Calculations on the etch reaction LaCl3(s) + N2H4(g) → LaCl3(N2H4)(g) of LaCl3 bulk (P63/m) with r²SCAN+rVV10 yield an overall reaction energy, normalised to the number of atoms removed of 2.15 eV.